ZrPtGe₂ (space group Pmn2₁, orthorhombic) by PBE -> mean density of states in a window of roughly ±0.2 eV centred on E_F 0.411 states/eV per atom
AuGa (space group Pnma), (001) surface, 6.3 Å film by r2SCAN (remark: doubtful) -> mean density of states in a window of roughly ±0.2 eV centred on E_F 0.381 states/eV per atom
RuIrNiCu (space group Pmm2, orthorhombic) by PBEsol -> mean density of states in a window of roughly ±0.2 eV centred on E_F 1.013 states/eV per atom, Fermi-surface average of v_F 3.002 10⁵ m/s
ScV₄N₅ (space group P4/mmm, tetragonal), (101) slab, 8.5-Å-thick slab by PBE (remark: doubtful: the cells may differ in a second way, such as a distortion that only some of them made, so their differences needn't come from the stated change) -> mean density of states in a window of roughly ±0.2 eV centred on E_F 0.628 states/eV per atom
HfVO₄, film with its surfaces parallel to the (010) planes, approximately 13 Å in thickness, {110}-oriented with respect to the parent tetragonal axes by LDA -> mean density of states in a window of roughly ±0.2 eV centred on E_F 0.501 states/eV per atom, spin polarization ratio near the Fermi energy 99.97 %, highest spin moment of any atom 0.871 μB
TaS2 (space group R-3m) by LDA+SOC -> mean density of states in a window of roughly ±0.2 eV centred on E_F 0.508 states/eV per atom, Fermi-surface average of v_F 5.118 10⁵ m/s
Fe₂SiP (space group Pmc2₁, orthorhombic) by PBEsol -> mean density of states in a window of roughly ±0.2 eV centred on E_F 0.710 states/eV per atom
NiCuAl (space group I4mm, tetragonal), (110) slab, 6.2-Å-thick slab by PBEsol -> mean density of states in a window of roughly ±0.2 eV centred on E_F 0.428 states/eV per atom